Simulation summary

formula	space group	functional	wavelength at the reflectance minimum [nm]	reflectance at the dip [%]
CaMgNi	Pnma	r2SCAN	490	63
CuPt2Sr4	R-3m	r2SCAN	650	39